Computed values

In-Ga-Zn oxide (amorphous, 1:2:1 metal atomic ratio), In atom (bonded to 5 O; to 6 O without the defect; 2.47 Å from the defect) at an O vacancy (charge +2; the missing O was bonded to 3 In; nearest metals In at 2.3 Å, In at 2.5 Å, In at 2.7 Å, Ga at 3.3 Å and Ga at 3.9 Å) / HSE06 on r²SCAN geometries (remark: such values missed their lab check, which had only other elements; a learned potential made the glass) / ¹¹⁵In quadrupolar coupling constant C_Q: -351 MHz
a-InGaZnO4 (cooling rate 270 K/ps), In atom (bonded to 6 O; 3.91 Å from the defect) at an O vacancy holding one H (charge +1; as H on metal; the missing O was bonded to 2 In and 1 Ga; nearest metals Ga at 1.9 Å, In at 2.1 Å, In at 2.5 Å, Ga at 3.5 Å and In at 3.5 Å) / r²SCAN (remark: such values missed their lab check, which had only other elements; a learned potential made the glass) / ¹¹⁵In quadrupolar coupling constant C_Q: 255 MHz / asymmetry parameter of the nuclear quadrupole interaction: 0.31
amorphous In2O3, In atom (bonded to 6 O; 3.41 Å from the defect) at interstitial H (charge +1; as a hydroxyl; nearest metals In at 2.6 Å, In at 2.6 Å, In at 2.7 Å, In at 3.1 Å and In at 3.3 Å) / r²SCAN (remark: such values missed their lab check, which had only other elements; a learned potential made the glass) / ¹¹⁵In quadrupolar coupling constant C_Q: 192 MHz / asymmetry parameter of the nuclear quadrupole interaction: 0.85
In-Ga-Zn oxide (amorphous, 2:1:1 metal atomic ratio), In atom (bonded to 4 O; to 5 O without the defect; 2.68 Å from the defect) at an O vacancy holding one H (charge +1; as H on metal; the missing O was bonded to 4 In; nearest metals In at 2.0 Å, In at 2.3 Å, In at 2.5 Å, In at 2.7 Å and In at 3.6 Å) / r²SCAN (remark: such values missed their lab check, which had only other elements; a learned potential made the glass) / ¹¹⁵In quadrupolar coupling constant C_Q: -267 MHz / asymmetry parameter of the nuclear quadrupole interaction: 0.25
In-Ga-Zn oxide (amorphous, 3:1:1 metal atomic ratio), In atom (bonded to 6 O; 3.17 Å from the defect) at interstitial H (charge -1; as H on metal; nearest metals Ga at 1.6 Å, Ga at 2.1 Å, Ga at 3.1 Å, In at 3.2 Å and In at 3.2 Å) / HSE06 on r²SCAN geometries (remark: such values missed their lab check, which had only other elements; a learned potential made the glass; usually not the lowest form at this charge; the sign means little, as η is near 1) / ¹¹⁵In quadrupolar coupling constant C_Q: -198 MHz
In-Ga-Zn oxide (amorphous, 10:1:1 metal atomic ratio), In atom (bonded to 6 O; 3.35 Å from the defect) at interstitial H (charge +1; as a hydroxyl; nearest metals In at 2.6 Å, In at 2.6 Å, Ga at 2.7 Å, In at 3.1 Å and Zn at 3.2 Å) / HSE06 on r²SCAN geometries (remark: such values missed their lab check, which had only other elements; a learned potential made the glass) / ¹¹⁵In quadrupolar coupling constant C_Q: 172 MHz
In-Ga-Zn oxide (amorphous, 3:1:2 metal atomic ratio), In atom (bonded to 5 O; to 6 O without the defect; 2.51 Å from the defect) at an O vacancy holding one H (charge +1; as H on metal; the missing O was bonded to 1 In, 1 Ga and 2 Zn; nearest metals Zn at 2.0 Å, Zn at 2.0 Å, In at 2.5 Å, Ga at 2.9 Å and Ga at 3.2 Å) / LAK on r²SCAN geometries (remark: such values missed their lab check, which had only other elements; a learned potential made the glass) / ¹¹⁵In quadrupolar coupling constant C_Q: 219 MHz
In-Ga-Zn oxide (amorphous, 1:3:2 metal atomic ratio), In atom (bonded to 5 O; to 6 O without the defect; 2.23 Å from the defect) at an O vacancy (charge +2; the missing O was bonded to 1 In, 1 Ga and 1 Zn; nearest metals In at 2.2 Å, Ga at 2.5 Å, Zn at 2.7 Å, Zn at 3.0 Å and Ga at 3.8 Å) / LAK on r²SCAN geometries (remark: such values missed their lab check, which had only other elements; a learned potential made the glass; includes a lasting rearrangement of the glass) / ¹¹⁵In quadrupolar coupling constant C_Q: -367 MHz
In-Ga-Zn oxide (amorphous, 5:1:3 metal atomic ratio), In atom (bonded to 6 O; 3.79 Å from the defect) at an O vacancy (charge +2; the missing O was bonded to 3 In and 1 Zn; nearest metals In at 2.3 Å, In at 2.7 Å, Zn at 2.7 Å, In at 2.8 Å and In at 3.4 Å) / HSE06 on r²SCAN geometries (remark: such values missed their lab check, which had only other elements; a learned potential made the glass; includes a lasting rearrangement of the glass; the sign means little, as η is near 1) / ¹¹⁵In quadrupolar coupling constant C_Q: 78 MHz
In-Ga-Zn oxide (amorphous, 2:1:2 metal atomic ratio), In atom (bonded to 5 O; 2.93 Å from the defect) at an O vacancy (charge 0; the missing O was bonded to 1 In, 1 Ga and 2 Zn; nearest metals Zn at 1.6 Å, Ga at 1.8 Å, Zn at 1.8 Å, In at 2.9 Å and Zn at 3.4 Å) / LAK on r²SCAN geometries (remark: such values missed their lab check, which had only other elements; a learned potential made the glass) / ¹¹⁵In quadrupolar coupling constant C_Q: 265 MHz
In-Ga-Zn oxide (amorphous, 2:2:1 metal atomic ratio), In atom (bonded to 5 O at 2.07 to 2.28 Å), defect-free, quenched sample 2 / r²SCAN (remark: such values missed their lab check, which had only other elements; a learned potential made the glass; the sign means little, as η is near 1) / ¹¹⁵In quadrupolar coupling constant C_Q: -239 MHz / asymmetry parameter of the nuclear quadrupole interaction: 0.99
In-Ga-Zn oxide (amorphous, 2:3:1 metal atomic ratio), In atom (bonded to 5 O at 2.07 to 2.29 Å), defect-free, quenched sample 1 / r²SCAN with semicore states (remark: such values missed their lab check, which had only other elements; a learned potential made the glass) / ¹¹⁵In quadrupolar coupling constant C_Q: -130 MHz